First-principles data

Task: estimate the LAK on r²SCAN geometries result for an In atom (bonded to 5 O; 3.15 Å from the defect) at interstitial H (charge +1; as a hydroxyl; nearest metals Ga at 2.5 Å, In at 2.7 Å, In at 2.8 Å, Ga at 3.1 Å and In at 3.1 Å) in glassy InGaZnO4 (remark: such values missed their lab check, which had only other elements; a learned potential made the glass; the sign means little, as η is near 1).
Answer: quadrupole coupling constant C_Q of ¹¹⁵In 240 MHz